Calculated properties

r2SCAN+rVV10 predicts that HfCl<sub>4</sub> on trimethylsilylated α-cristobalite SiO<sub>2</sub>(101) (2.4 OSiMe3 and 2.4 OH per nm²) (undissociated, 0.61 molecules/nm²) (remark: distant slab atoms move, so it may depend on the cell's size; one of several forms of this termination) has a q<sub>ads</sub> (Bader, net) of -0.02 e and a vacuum-level change caused by the adsorbate of 0.49 eV.

r2SCAN+rVV10 predicts that atomic Cl on F/Si(111) with a single F bonded to each top Si atom (surface coverage 0.87 /nm²) (remark: an idealized termination; a bond of the surface opens) has a q<sub>ads</sub> (Bader, net) of -0.72 e, a vacuum-level change caused by the adsorbate of -0.09 eV and an absolute Hirshfeld spin moment of the adsorbate of 0.07 μB.

rev-vdW-DF2 gives adsorbed CHOH on Ru(0001) with preadsorbed CO at 9.8 per nm² (1.02 nm² surface supercell) a total net Bader charge summed over the adsorbate atoms of -0.20 e, a work function change upon adsorption, ΔΦ of -0.28 eV and an ω<sub>max</sub> of the adsorbate (harmonic) of 3442 cm-1.

rev-vdW-DF2 gives cyclic C(CHCH<sub>3</sub>)CHCHCHCHCH adsorbed on the Mo(110) surface a total net Bader charge summed over the adsorbate atoms of -1.26 e, a work-function difference between the surface with and without the adsorbate, one adsorbate per 1.12 nm² of -0.91 eV and an ω<sub>max</sub> of the adsorbate (harmonic) of 3072 cm-1.

r2SCAN+rVV10 predicts that CF<sub>4</sub> on clean MgO(100) (undissociated, 0.71 molecules/nm²) has a q<sub>ads</sub> (Bader, net) of -0.05 e and a vacuum-level change caused by the adsorbate of -0.10 eV.

rev-vdW-DF2 predicts that cyclic C(CH<sub>3</sub>)CH<sub>2</sub>CH<sub>2</sub>CHCH adsorbed on the Rh(111) surface has a total net Bader charge summed over the adsorbate atoms of -0.07 e, a work-function difference between the surface with and without the adsorbate, one adsorbate per 1.01 nm² of -1.05 eV and an ω<sub>max</sub> of the adsorbate (harmonic) of 3012 cm-1.

rev-vdW-DF2 gives CH3CH2CH adsorbed on Si-terminated Mo3Si(110) a total net Bader charge summed over the adsorbate atoms of -0.90 e, a work-function difference between the surface with and without the adsorbate, one adsorbate per 1.35 nm² of -0.11 eV and an ω<sub>max</sub> of the adsorbate (harmonic) of 3004 cm-1.

r2SCAN+rVV10 gives adsorbed ZrCl<sub>4</sub> on bare Cu(111) (undissociated, 1.14 molecules/nm²) a q<sub>ads</sub> (Bader, net) of -0.43 e and an adsorption-induced work function change of 0.06 eV.

r2SCAN+rVV10 gives octafluorocyclobutane adsorbed on hydroxylated monoclinic HfO2(-111), with 2.3 terminal OH and 2.3 bridging OH per nm² (undissociated, 0.76 molecules/nm²) a q<sub>ads</sub> (Bader, net) of -0.03 e and a vacuum-level change caused by the adsorbate of -0.26 eV.

rev-vdW-DF2 gives Ti(HI)N on the N/Ti-terminated (100) surface of TiN a total net Bader charge summed over the adsorbate atoms of -0.24 e, a work-function difference between the surface with and without the adsorbate, one adsorbate per 1.07 nm² of 0.57 eV and an ω<sub>max</sub> of the adsorbate (harmonic) of 1396 cm-1.

rev-vdW-DF2 gives CHCC adsorbed on Ir(211) a total net Bader charge summed over the adsorbate atoms of -0.58 e, a work-function difference between the surface with and without the adsorbate, one adsorbate per 1.09 nm² of -0.33 eV and an ω<sub>max</sub> of the adsorbate (harmonic) of 3121 cm-1.

rev-vdW-DF2 predicts that CH<sub>3</sub>CH adsorbate on Mo<sub>5</sub>Si<sub>3</sub>(110), Si-terminated has a total net Bader charge summed over the adsorbate atoms of -1.17 e, a work-function difference between the surface with and without the adsorbate, one adsorbate per 1.01 nm² of -0.39 eV and an ω<sub>max</sub> of the adsorbate (harmonic) of 2993 cm-1.

rev-vdW-DF2 gives Si<sub>2</sub>H<sub>6</sub>* on Si-terminated tetragonal MoSi<sub>2</sub>(112) with Mo* preadsorbed at 19.4 nm⁻² (1.24 nm² surface supercell) (remark: the surface itself rearranges; the layer rearranges into a lower form than its reference; an adsorbed state may be short-lived; it may split as it lands) a total net Bader charge summed over the adsorbate atoms of -0.76 e, a work function change upon adsorption, ΔΦ of 0.42 eV and an ω<sub>max</sub> of the adsorbate (harmonic) of 2161 cm-1.